At the DFT-r2SCAN level, Hf2Zr2O [P4/mmm] shows a volumetric mass density of 9.99 g/cc, an energy relative to the most stable decomposition products of 55 meV atom⁻¹, an E_coh of 6.57 eV atom⁻¹ and a density of states at the Fermi energy of 0.67 per eV per atom.
According to r2SCAN+rVV10, Ba3AlO3NH2 [Fmm2] has a volumetric mass density of 5.42 g/cc, an energy relative to the most stable decomposition products of -7 meV atom⁻¹ and an E_coh of 4.99 eV atom⁻¹.
According to DFT-r2SCAN, Ti3WO6(PO4)2 [P1] has a volumetric mass density of 4.60 g/cc, an energy relative to the most stable decomposition products of 47 meV atom⁻¹ and an E_coh of 6.19 eV atom⁻¹.
According to r2SCAN+rVV10, CuAuBi3 [P21/m] has a volumetric mass density of 11.86 g/cc, an energy relative to the most stable decomposition products of 140 meV atom⁻¹, an E_coh of 3.00 eV atom⁻¹ and a density of states at the Fermi energy of 0.43 per eV per atom.
At the DFT-r2SCAN level, Cu15Se8 [Pmn21] shows a volumetric mass density of 6.80 g/cc, an energy relative to the most stable decomposition products of 48 meV atom⁻¹, an E_coh of 3.54 eV atom⁻¹ and a density of states at the Fermi energy of 0.32 per eV per atom.
According to r2SCAN+rVV10, CaLaAlGeTe2 [R-3m] has a volumetric mass density of 4.89 g/cc and an E_coh of 4.40 eV atom⁻¹.
According to r2SCAN+rVV10, IrSiTe [Fdd2] has a volumetric mass density of 9.99 g/cc, an energy relative to the most stable decomposition products of 60 meV atom⁻¹ and an E_coh of 5.46 eV atom⁻¹.
At the r2SCAN+rVV10 level, Zn2InNbN4 [Pmn21] shows a volumetric mass density of 6.24 g/cc, an energy relative to the most stable decomposition products of -5 meV atom⁻¹ and an E_coh of 4.53 eV atom⁻¹.
According to DFT-r2SCAN, Ni7Cu6AlGe2 [Pmmm] has a volumetric mass density of 8.85 g/cc, an energy relative to the most stable decomposition products of 32 meV atom⁻¹, an E_coh of 4.38 eV atom⁻¹ and a density of states at the Fermi energy of 0.31 per eV per atom.
At the DFT-r2SCAN level, LaCo12B6 [R-3m] shows a volumetric mass density of 7.97 g/cc, an energy relative to the most stable decomposition products of -2 meV atom⁻¹, an E_coh of 5.39 eV atom⁻¹ and a density of states at the Fermi energy of 0.53 per eV per atom.
According to DFT-r2SCAN, Hf5Sb3 [I4/mcm] has a volumetric mass density of 12.15 g/cc, an E_coh of 5.42 eV atom⁻¹ and a density of states at the Fermi energy of 0.817 per eV per atom.
At the DFT-r2SCAN level, Nb6V2O7 [Fm-3m] shows a volumetric mass density of 7.55 g/cc, an energy relative to the most stable decomposition products of 389 meV atom⁻¹, an E_coh of 6.20 eV atom⁻¹ and a density of states at the Fermi energy of 0.53 per eV per atom.
Measurements on AgGaSe2 (I-42d) find a density of 5.76 g/cm³ and a cohesive energy of 3.651 eV per atom (mass spectrometry). According to r2SCAN+rVV10, chalcopyrite AgGaSe2 [I-42d] has a volumetric mass density of 5.69 g/cc, an energy relative to the most stable decomposition products of -28 meV atom⁻¹ and an E_coh of 3.42 eV atom⁻¹.
At the r2SCANh level, Ga6Al7SbAs14 [R3] (no spin) shows a volumetric mass density of 4.51 g/cc.
At the rev-vdW-DF2 level, Ga3O4F [C2/m] shows a volumetric mass density of 5.57 g/cc and an energy relative to the most stable decomposition products of 25 meV atom⁻¹.
At the DFT-r2SCAN level, ThAl4 [P6/mmm] shows a volumetric mass density of 4.83 g/cc, an E_coh of 4.16 eV atom⁻¹ and a density of states at the Fermi energy of 0.197 per eV per atom.
At the DFT-r2SCAN level, YBi3O6 [Im-3m] shows a volumetric mass density of 8.12 g/cc, an energy relative to the most stable decomposition products of 114 meV atom⁻¹ and an E_coh of 4.64 eV atom⁻¹.
According to r2SCAN+rVV10, CuHgBe2GaTe5 [P21] has a volumetric mass density of 6.25 g/cc, an energy relative to the most stable decomposition products of 26 meV atom⁻¹ and an E_coh of 3.12 eV atom⁻¹.
Experimentally, MnSe (cubic, Fm-3m) has a density of 5.45 g/cm³ (298 K). Experimentally, MnSe (α, Fm-3m) has a cohesive energy of 697.5 kJ/mol (298 K, mass spectrometry). At the r2SCAN+rVV10 level, zinc-blende MnSe [F-43m] shows a volumetric mass density of 4.54 g/cc, an energy relative to the most stable decomposition products of 23 meV atom⁻¹ and an E_coh of 3.99 eV atom⁻¹.
At the DFT-r2SCAN level, BaPoO3 [Pnma] shows a volumetric mass density of 7.72 g/cc, an energy relative to the most stable decomposition products of -31 meV atom⁻¹ and an E_coh of 4.50 eV atom⁻¹.
According to DFT-r2SCAN, NaLaY6Zr2N10 [P-6m2] has a volumetric mass density of 5.85 g/cc and an E_coh of 6.23 eV atom⁻¹.
According to DFT-r2SCAN, Pd2AuAl [P4/nmm] has a volumetric mass density of 11.98 g/cc, an energy relative to the most stable decomposition products of 16 meV atom⁻¹, an E_coh of 4.42 eV atom⁻¹ and a density of states at the Fermi energy of 0.31 per eV per atom.
According to r2SCAN+rVV10, Al6AsP5 [C2] has a volumetric mass density of 2.60 g/cc, an energy relative to the most stable decomposition products of 2 meV atom⁻¹ and an E_coh of 4.31 eV atom⁻¹.
According to DFT-r2SCAN, ScHfZr3C4Sb [P63mc] has a volumetric mass density of 7.45 g/cc, an energy relative to the most stable decomposition products of 64 meV atom⁻¹, an E_coh of 7.03 eV atom⁻¹ and a density of states at the Fermi energy of 0.30 per eV per atom.
At the DFT-r2SCAN level, Mg13Cd4Al12 [I-43m] shows a volumetric mass density of 3.14 g/cc, an energy relative to the most stable decomposition products of 66 meV atom⁻¹, an E_coh of 2.38 eV atom⁻¹ and a density of states at the Fermi energy of 0.30 per eV per atom.
At the DFT-r2SCAN level, Li2GaAlO4 [P2/m] shows a volumetric mass density of 4.31 g/cc, an energy relative to the most stable decomposition products of 30 meV atom⁻¹ and an E_coh of 5.18 eV atom⁻¹.
At the r2SCAN+rVV10 level, RbSn12Te12I [R-3] shows a volumetric mass density of 6.10 g/cc, an energy relative to the most stable decomposition products of 53 meV atom⁻¹ and an E_coh of 3.18 eV atom⁻¹.
According to r2SCAN+rVV10, K4AgBiSe [Imma] has a volumetric mass density of 3.71 g/cc, an energy relative to the most stable decomposition products of 31 meV atom⁻¹ and an E_coh of 2.48 eV atom⁻¹.
At the DFT-r2SCAN level, KMo6S12 [P-1] shows a volumetric mass density of 3.69 g/cc, an energy relative to the most stable decomposition products of 94 meV atom⁻¹, an E_coh of 4.61 eV atom⁻¹ and a density of states at the Fermi energy of 0.31 per eV per atom.
At the DFT-r2SCAN level, Mn2Cu [C2/m] shows a volumetric mass density of 7.18 g/cc, an energy relative to the most stable decomposition products of 168 meV atom⁻¹, an E_coh of 3.40 eV atom⁻¹ and a density of states at the Fermi energy of 0.57 per eV per atom.
At the rev-vdW-DF2 level, Ti3HCl5 [P31m] shows a volumetric mass density of 3.12 g/cc and an energy relative to the most stable decomposition products of 141 meV atom⁻¹.
According to DFT-r2SCAN, Ta4Pd [I4/mmm] has a volumetric mass density of 15.85 g/cc, an E_coh of 7.28 eV atom⁻¹ and a density of states at the Fermi energy of 0.849 per eV per atom.